DFT results

Task: estimate the r2SCAN result for the (110) surface of NiBeP [F-43m] (no spin) (remark: perhaps lowered by a distortion).
Answer: specific surface energy 1.45 J m⁻²

Q: What does r2SCAN+rVV10 give for the Ge3Te4(10-17) surface [R-3m]?
A: The specific surface energy is 0.31 J m⁻².

Q: What does r2SCAN give for the PrRu4B4(310) surface [P4_2/n]?
A: The specific surface energy is 2.26 J m⁻².

Task: estimate the r2SCAN result for the ZnBe31O32(101) surface [I-4m2] (remark: may be polar).
Answer: specific surface energy 2.61 J m⁻²

Q: What does r2SCAN+rVV10 give for the (0001) surface of Pt3Se4 [R-3m]?
A: The specific surface energy is 0.30 J m⁻².

Q: What does r2SCAN give for the Zr8Tc(0001) surface [R-3]?
A: The specific surface energy is 1.71 J m⁻².

Task: estimate the r2SCAN+rVV10 result for the LiMg2SbP(0001) surface [P3m1].
Answer: specific surface energy 0.39 J m⁻²

Task: estimate the r2SCAN+rVV10 result for the HfSn2SeS3(001) surface [Pnma].
Answer: specific surface energy 0.32 J m⁻²